Task: estimate the r2SCAN ΔSCF on r2SCAN+rVV10 geometries result for a surface Co atom (bonded to 7 Si, and to C of the adsorbate; 0.5 Å below the adsorbate-free surface's top heavy atom) beside reacted CF2 (split into CF (on Co and Si) and F (on Si)) on clean CoSi<sub>2</sub>(111) surface with Si–Co–Si trilayer termination (adsorbed at an areal density of 0.91/nm²) (remark: its lab check passed, but had no case like this; other products may be lower).
Answer: core-level Co 2p3/2 binding-energy shift (relative to the substrate's own line) -0.22 eV, initial-state part of the Co 2p3/2 shift (relative to the substrate's own line) -0.01 eV and final-state (screening) part of the Co 2p3/2 shift (relative to the substrate's own line) -0.21 eV

Task: estimate the ωB97X-D3(BJ) result for gaseous WF5(OEt)⁺ (doublet, cation of: ethoxopentafluorotungsten) (remark: the ion is at best metastable).
Answer: zero-point energy 2.208 eV

Q: What does ωB97M-V//ωB97X-D3(BJ) give for gaseous PdCl2 (name: palladium dichloride)?
A: The change in the cation's energy on relaxing from the neutral's geometry is -0.01 eV and the change in the anion's energy on relaxing from the neutral's geometry is -0.21 eV.

Q: What does rev-vdW-DF2 give for the reaction Ru(EtCp)2* → Ru(EtCp)* + (EtCp)* on Ru(0001) precovered with 7.5 O per nm² (lateral cell area: 1.59 nm²) (remark: this method missed its lab check on clean surfaces' barriers; the clean surface's value is doubtful; DFT didn't follow the whole path)?
A: The energy of the transition state less that on the clean surface, both relative to the gas is 0.24 eV.

Task: estimate the optB88-vdW on rev-vdW-DF2 geometries result for an ordered monolayer of the aminosilane C22H49NSi (O-H* + R-SiMe2(NMe2) → O-SiMe2R* + HNMe2, R = octadecyl) on α-cristobalite SiO<sub>2</sub>(101) surface with 4.9 single silanol groups per nm² (surface density 2.45 molecules per nm², 2 in each cell) (remark: this kind of calculation missed its lab check; such changes were mostly too negative).
Answer: change in work function on coating (the step in the vacuum level, with no band bending) -0.64 eV

Task: estimate the rev-vdW-DF2 result for adsorbed NO on N/Ti-terminated TiN(100) (remark: this method missed its lab check).
Answer: adsorption energy (negative if bound) -1.90 eV and formation energy (against NH3(g), H2O(g) and H2(g)) 2.31 eV

Q: What does r²SCAN give for As on the Ta site (As<sub>Ta</sub>) in orthorhombic tantalum(V) nitride (8f Wyckoff site, 6 N neighbours, mean distance 2.09 Å)?
A: The Bader charge of the As atom (defect charge +4) is 2.35 e, the Bader charge of the As atom (defect charge 0) is 2.25 e and the Bader charge of the As atom (defect charge -2) is 1.63 e.

Q: What does HSE06 on r2SCAN geometries give for an O atom (neighbours In at 2.12 Å (which has 5 O), In at 2.15 Å (5 O), In at 2.15 Å (4 O), In at 2.52 Å (6 O); 2.73 Å from the defect) at an O vacancy (charge +1; the missing O was bonded to 3 In; nearest metals In at 1.9 Å, In at 2.0 Å, In at 2.9 Å, In at 3.6 Å and In at 3.7 Å) in glassy In<sub>2</sub>O<sub>3</sub> (remark: a learned potential made the glass; it may ionize in a larger cell; this form is never the stable one in HSE06)?
A: The net s spin on the atom (in its PAW sphere) is 0.008 electrons and the net p spin on the atom (in its PAW sphere) is 0.038 electrons.

Task: estimate the PBEsol (partly with r2SCAN force constants) + T-matrix and Boltzmann transport result for a substitutional Ca dopant (Ca<sub>C</sub>) in cubic diamond (carbon) (q = -2, n<sub>def</sub> = 1 × 10²⁰ cm⁻³, no scattering by free carriers) (remark: the same calculation in r2SCAN missed its lab check on dopants that give free carriers; from a small supercell, whose images affect the defect strongly).
Answer: reduction of the lattice thermal conductivity at 300 K 80 % and added thermal resistivity at 300 K 1.7 m K/kW

Task: estimate the r2SCAN-D4/SMD//B3LYP-D4 result for the aqueous cleavage of the Si-H bond of Si(OSiH3)(SiH3)(OH)-H (a cluster model of silicon with oxygen) by water (3 further explicit waters, in pure water, associative path) (remark: this method missed its lab check).
Answer: Gibbs energy barrier at 25 °C (largest rise from the reactants or any minimum reached first) 71.5 kJ/mol and log10 of the Eyring rate per bond in s⁻¹ (25 °C, in pure water) 0.3

Q: What does TASK on r2SCAN geometries give for c-Si (Fd-3m) at a substitutional Bi doping level of 9.2×10²⁰ cm⁻³ (atomic fraction 1.85%) (periodic charge-neutral doping, pristine r2SCAN lattice constants, SOC not included) (remark: not checked against measurements)?
A: The Fermi level above the conduction band edge is 0.270 eV.

Task: estimate the ωB97M-V without VV10//ωB97X-D3(BJ) result for gaseous SiF2(NH3) (name: amminedifluorosilicon).
Answer: dipole moment 5.15 D

Task: estimate the rev-vdW-DF2 result for *CH<sub>3</sub>NC(CH<sub>3</sub>)NC + *O → *CH<sub>2</sub>NC(CH<sub>3</sub>)NC + *OH on Rh(111).
Answer: C-H distance in the transition state (breaking bond) 1.39 Å, H-O distance in the transition state (forming bond) 1.31 Å, magnitude of the transition state's imaginary frequency (rigid slab) 1543 cm-1, net Bader charge on the adsorbate in the transition state -1.06 e and zero-point correction to the forward barrier -0.17 eV

Task: estimate the HSE06 result for a +2 charged peroxide defect (self-trapped holes) in amorphous indium gallium zinc oxide (In:Ga:Zn = 3:1:2) (avg. of sites at the VB top, E<sub>F</sub> at the CB bottom, vs. perfect film) (remark: a learned potential made the glass; not checked against measurements, and a related check on crystals missed).
Answer: formation energy (charge +2) 2.51 eV

Q: What does r²SCAN give for a Zn atom (bonded to 4 O; 2.72 Å from the defect) at an O vacancy holding one H (charge -1; as H on metal; the missing O was bonded to 1 In, 1 Ga and 1 Zn; nearest metals Zn at 1.5 Å, Ga at 1.9 Å, In at 2.2 Å, Zn at 2.7 Å and In at 3.1 Å) in amorphous InGaZnO4 of low density (5.24 g/cm³) (remark: such values missed their lab check; a learned potential made the glass; metals trap two of the electrons, and in HSE06 such forms are almost never as stable as charge +1)?
A: The quadrupole coupling C_Q of ⁶⁷Zn is 20.3 MHz and the field-gradient asymmetry η is 0.67.

Task: estimate the LDA result for rutile TiO2 with 1 Y for Ti and 1 Ta for Ti in 16 formula units (lowest arrangement found, stress-free, space group Cm, the ideal rutile cell's axes a ≤ b) (remark: not checked against measurements; the rutile cell can't hold a distortion that may lower it; functionals disagree on how polar it is; undoped rutile TiO2 comes out much too soft; includes local shifts around the defects).
Answer: mean polar displacement of Ti along a 0.001 Å, mean polar displacement of Ti along b 0.001 Å and mean polar displacement of Ti along c 0.016 Å

Task: estimate the r2SCAN+rVV10 result for wurtzite ZnO with Li on 25% of the cation sites and Sc on 25% of the cation sites (stress-free, one quasi-random Zn24Li12Sc12O48 cell).
Answer: density 4.416 g/cm³, effective polar phonon frequency (perpendicular to c) 414 cm-1 and effective polar phonon frequency (along c) 263 cm-1

Q: What does transition-state theory on r2SCAN+rVV10 give for the reaction [C4H9S]* + MoO2Cl2 → Cl* + [C4H9S]MoO2Cl at a full inhibitor layer of butanethiol (bound by BuSH + OH* → C4H9S* + H2O; 4.1 per nm²), less one molecule per cell, on amorphous WO<sub>3</sub> with 4.1 OH/nm² (model of the native oxide on W) (1.46 nm² surface unit cell, gas-phase pressure of 10 Pa) (remark: not checked against measurements; from a constrained structure, not a true saddle; one patch of a glass that a learned potential made; with estimated vibrations)?
A: The Arrhenius activation energy of the reaction from the adsorbed state (400 °C) is 1.08 eV, the log10 of the prefactor of the reaction from the adsorbed state in s⁻¹ (400 °C) is 13.2, the log10 of the rate constant of the reaction from the adsorbed state in s⁻¹ (400 °C) is 5.1 and the log10 of the reaction probability per collision (400 °C) is -6.6.

Q: What does rev-vdW-DF2 give for TiI₄ on a distorted clean cubic TaN(100) surface (intact molecule, surface coverage 0.65 nm^-2) (remark: distant slab atoms move, so it may depend on the cell's size; the thin slab distorts; the surface is metastable, as it has a lower form)?
A: The shortest bond from adsorbate Ti to surface N is 1.98 Å.

Task: estimate the PBE0-D4//rev-vdW-DF2 result for the sublimation 1/2 Ga2(C8H15N2)2(Et)4(s) → GaC12H25N2(g) (C8H15N2 has SMILES CCC(C)N=C1CCC[N-]1) (molecular crystal, space group P21/c, 2 formula units per primitive cell, hypothetical packing copied from the Al analogue) (remark: the same calculation in rev-vdW-DF2 missed its lab check on differences between like compounds).
Answer: static sublimation energy (no vibrations) 118.0 kJ/mol and sublimation enthalpy at 298 K 112.5 kJ/mol

Task: estimate the PBEsol result for antipolar orthorhombic (Pbca) HfO2 with Al on 12.5% of the cation sites and compensating vacancies on 3.12% of the O sites, with the dopants filling adjacent cation planes in turn, normal to the polar phase's b axis (supercell of Hf<sub>28</sub>Al<sub>4</sub>O<sub>62</sub>, σ<sub>ij</sub> = 0 for all components) (remark: not checked against measurements).
Answer: energy relative to the polar Pca21 phase 5.5 meV per formula unit

Q: What does B3LYP-D4/C-PCM give for the fifth transition state in the aqueous cleavage of the Si-N bond of Si(NH2)2F-NHSiH3 (a cluster model of silicon nitride) by HF2⁻ (3 further explicit waters, etchant at 1 mol/L, associative path; at this point: Si-N breaks)?
A: The Si-N distance (bond to the leaving group) is 2.494 Å and the magnitude of the imaginary frequency is 109 cm-1.

Task: estimate the transition-state theory on ωB97M(2)//PBE0-D3(BJ) result for the gas-phase reaction InH2(SiMe3) → InH + SiHMe3 (remark: not checked against measurements).
Answer: log10 of the high-pressure rate constant in s⁻¹ (200 °C) -2.4, log10 of the high-pressure rate constant in s⁻¹ (300 °C) 0.2 and log10 of the high-pressure rate constant in s⁻¹ (400 °C) 1.9

Task: estimate the LDA result for polar orthorhombic (Pca21) HfO2 with Ba on 3.12% of the cation sites and compensating vacancies on 1.56% of the O sites (stress-free, one quasi-random Hf31BaO63 cell) (remark: not checked against measurements).
Answer: Hill bulk modulus 220 GPa and Hill shear modulus 112 GPa